Simulation summary

LAK on r2SCAN geometries predicts that an In atom (with a share of the trapped electrons; neighbours O at 2.12, 2.19, 2.20, 2.28 and 2.28 Å; nearest metal In at 2.96 Å; 2.07 Å from the defect) at an O vacancy holding one H (charge -1; as H on metal; the missing O was bonded to 3 In; nearest metals In at 1.6 Å, In at 2.1 Å, In at 2.2 Å, Ga at 2.9 Å and Ga at 3.5 Å) in a-InGaZnO₄ obtained at a quenching rate of 3 K ps⁻¹ (remark: such values missed their lab check, which had only other elements; a learned potential made the glass; metals trap two of the electrons, and in HSE06 such forms are almost never as stable as charge +1) has a ¹¹⁵In NMR quadrupolar coupling parameter C_Q of 139 MHz and a quadrupolar asymmetry of 0.19.
LAK on r2SCAN geometries gives an In atom (bonded to 6 O at 2.06 to 2.38 Å) in amorphous phase of In-Ga-Zn-O with 10:1:1 cation stoichiometry (quenched, defect-free, sample ID 1) (remark: such values missed their lab check, which had only other elements; a learned potential made the glass) a ¹¹⁵In NMR quadrupolar coupling parameter C_Q of 231 MHz.
LAK on r2SCAN geometries gives an In atom (bonded to 6 O at 2.06 to 2.44 Å) in amorphous phase of In-Ga-Zn-O with 4:1:1 cation stoichiometry (quenched, defect-free, sample ID 1) (remark: such values missed their lab check, which had only other elements; a learned potential made the glass) a ¹¹⁵In NMR quadrupolar coupling parameter C_Q of -244 MHz.
LAK on r2SCAN geometries predicts that an In atom (bonded to 5 O at 2.07 to 2.34 Å) in amorphous In-Ga-Zn oxide (In:Ga:Zn = 3:1:2) (defect-free, quenched sample 3) (remark: such values missed their lab check, which had only other elements; a learned potential made the glass) has a ¹¹⁵In NMR quadrupolar coupling parameter C_Q of -149 MHz.
LAK on r2SCAN geometries gives an In atom (bonded to 5 O; 3.87 Å from the defect) at an O vacancy holding one H (charge -1; as H on metal; the missing O was bonded to 4 In; nearest metals In at 2.1 Å, In at 2.3 Å, In at 2.3 Å, In at 2.6 Å and Ga at 3.1 Å) in amorphous InGaO_x (In/Ga = 1/1) (remark: such values missed their lab check, which had only other elements; a learned potential made the glass; it may ionize in a larger cell; metals trap two of the electrons, and in HSE06 such forms are almost never as stable as charge +1) a ¹¹⁵In NMR quadrupolar coupling parameter C_Q of -121 MHz.
HSE06 on r2SCAN geometries predicts that an In atom (bonded to 5 O at 2.03 to 2.50 Å) in amorphous In-Ga-Zn oxide (In:Ga:Zn = 1:1:2) (defect-free, quenched sample 1) (remark: such values missed their lab check, which had only other elements; a learned potential made the glass) has a ¹¹⁵In NMR quadrupolar coupling parameter C_Q of -220 MHz.
HSE06 on r2SCAN geometries gives an In atom (bonded to 6 O; 3.31 Å from the defect) at an O vacancy holding two H (charge +2; as one H on metal and a hydroxyl; the missing O was bonded to 3 In; nearest metals In at 1.8 Å, In at 2.2 Å, In at 2.3 Å, In at 3.7 Å and In at 3.7 Å) in amorphous InGaO_x (In/Ga = 3/1) (remark: such values missed their lab check, which had only other elements; a learned potential made the glass) a ¹¹⁵In NMR quadrupolar coupling parameter C_Q of 170 MHz.
HSE06 on r2SCAN geometries gives an In atom (bonded to 5 O; to 6 O without the defect; 2.30 Å from the defect) at an O vacancy (charge +2; the missing O was bonded to 4 In; nearest metals In at 2.3 Å, In at 2.3 Å, In at 2.6 Å, In at 2.6 Å and In at 3.3 Å) in amorphous phase of In-Ga-Zn-O with 4:2:3 cation stoichiometry (remark: such values missed their lab check, which had only other elements; a learned potential made the glass) a ¹¹⁵In NMR quadrupolar coupling parameter C_Q of -218 MHz.